{"compound": "sapphire (aluminum oxide)", "system": "Bi replacing Al, q = +2", "method": "HSE06", "smallest eigenvalue of the on-site force-constant matrix of Bi [eV/Å²]": 37.3, "on-site force constant of Bi along the intermediate principal axis [eV/Å²]": 45.7, "maximum principal value of the onsite force-constant tensor Φ_ii of the bismuth atom [eV/Å²]": 45.7}